Computed values

Within DFT (PBE), a (010)-oriented HfZrH4 surface (space group C2/m, monoclinic) (5.3 Å slab) is found to have a work function of 2.73 eV.

a (100)-oriented Si2CGe surface (space group P-4m2, tetragonal) (15.6 Å slab) was studied in DFT (PBEsol), where its work function equals 4.37 eV.

Within DFT (PBE), an isolated sheet of TaRhTe3S is found to have a work function of 4.34 eV.

a (111)-oriented fcc Co surface (6.1 Å slab) was studied in DFT (PBE), where its work function equals 5.04 eV. In experiments on Co (fcc, Fm-3m), the work function is 5 eV.

The (010) surface of HfCoNiSi2 (space group C2/m) (5.5 Å film) was studied in r2SCAN+rVV10, where its work function equals 4.71 eV.

a (001)-oriented CrB surface (space group Cmcm, orthorhombic) (8.7 Å slab) was studied in DFT (PBEsol), where its work function equals 4.81 eV. In experiments on CrB (Cmcm), the work function is 3.02 eV (extrapolated to 0 K from linear high-temperature dependence).

A (0001) film of K (about 8 Å thick) was studied in DFT (PBE), where its work function equals 2.46 eV.

Within vdW-DF-cx, Sn substituting for Sb (next to 2 Se and 4 Te) in a sheet of ScBiSb2Se3Te3 (1 in 4) (remark: doubtful) is found to have a work function of 5.53 eV.

a (001)-oriented W2MoSi6 surface (space group Fmmm, orthorhombic) (6.8 Å slab) was studied in rev-vdW-DF2, where its work function equals 4.59 eV.

a (110)-oriented Ni2Cu3 surface (space group I4/mmm, tetragonal) (7.0 Å slab) was studied in DFT (PBE), where its work function equals 4.64 eV.

Within DFT (PBEsol), a (100)-oriented MnFeCo surface (space group Fmm2, orthorhombic) (5.5 Å slab) is found to have a work function of 4.00 eV.

a (010)-oriented marcasite CrSb2 surface (10.3 Å slab) was studied in DFT (PBE) (remark: not the ground state), where its work function equals 4.66 eV.

a (100)-oriented WMoSi4 surface (space group Cmmm, orthorhombic) (9.1 Å slab) was studied in r2SCAN meta-GGA, where its work function equals 4.24 eV.

Within DFT (PBE), a (0001)-oriented hexagonal Ni3Sn surface (10.5 Å slab) is found to have a work function of 4.70 eV.

Within revPBE, a (110)-oriented CsCl-type RuAl surface (10.5 Å slab) is found to have a work function of 4.62 eV.

An isolated sheet of TaWSe4 (space group C2/m, monoclinic) (2 layers thick) was studied in PBE+D3(BJ), where its work function equals 5.32 eV.